First-principles data

We ran TPSS on the (100) face of BAl2As2Sb in Imm2 (5.8 Å thick) (remark: doubtful: it includes the strain energy of another functional's geometry) and found that its specific surface energy is 0.8 J/m^2.
We ran PBEsol on the (001) face of IrCoGeSi in P21 (4.7 Å thick) and found that its specific surface energy is 1.6 J/m^2.
When the (110) face of bcc Fe (3.9 Å thick) is calculated with MACE-MPA-0 (machine-learned potential), the specific surface energy is 2.3 J/m^2. In the lab, Fe (δ, Im-3m) shows a mean surface energy of 2.08 J/m² (at the melting point).
When the (11-20) face of SiC in P3m1 (7.7 Å thick) is calculated with PET-OMat-S (machine-learned potential), the specific surface energy is 2.7 J/m^2. In the lab, SiC (hexagonal, P63mc) shows a mean surface energy of 3 J/m².
We ran r2SCAN on the (010) surface of PdNiSi2 in Pmn21 (16.1 Å film) and found that its specific surface energy is 1.8 J/m^2.
We ran r2SCAN on the (11-20) surface of PtAgCu3 in R3m (5.5 Å film) (remark: doubtful: it includes the strain energy of another functional's geometry) and found that its specific surface energy is 1.6 J/m^2.
We ran PBE on the (110) face of HfTaC2 in P4/mmm (11.3 Å thick) (remark: doubtful: it includes the strain energy of another functional's geometry) and found that its specific surface energy is 1.5 J/m^2.
We ran PBE on the (010) face of Ga2GeSiO7 in Cm (4.1 Å thick) and found that its specific surface energy is 1.7 J/m^2.
We ran PBEsol on the (010) face of CoNiRu in Imm2 (8.8 Å thick) and found that its specific surface energy is 3.2 J/m^2.
We ran PET-MAD-S 1.6 (machine-learned potential) on the (010) face of Ta2VC3 in Immm (4.4 Å thick) and found that its specific surface energy is 1.8 J/m^2.
When the (111) face of L12 LaPb3 in Pm-3m (5.7 Å thick) is calculated with PBE, the specific surface energy is 0.5 J/m^2.
When the (100) surface of La2Sb in I4/mmm (9.3 Å film) is calculated with PET-MAD-S 1.6 (machine-learned potential), the specific surface energy is 0.8 J/m^2.
We ran SevenNet-l3i5 (machine-learned potential) on the (111) face of TaAg3 in Pm-3m (7.2 Å thick) and found that its specific surface energy is 0.9 J/m^2.
When the (001) surface of GeSiN2O in P21 (14.4 Å film) is calculated with PBEsol, the specific surface energy is 1.6 J/m^2.
When the (110) face of Cs2TiCl4Br2 in Imm2 (12.0 Å thick) is calculated with PBE (remark: doubtful: it includes the strain energy of another functional's geometry), the specific surface energy is 0.0 J/m^2.
When the (100) face of TiPtSi2 in Pmn21 (8.1 Å thick) is calculated with PBE, the specific surface energy is 1.0 J/m^2.
When the (0001) face of PbTi3 in P63/mmc (4.7 Å thick) is calculated with LDA, the specific surface energy is 1.6 J/m^2.
When the (10-10) face of TiNbC2 in R-3m (3.6 Å thick) is calculated with PET-OMAD-S (machine-learned potential), the specific surface energy is 3.1 J/m^2.
We ran PBEsol on the (001) face of monoclinic LaTaO4 in P21/c (7.6 Å thick) and found that its specific surface energy is 0.9 J/m^2.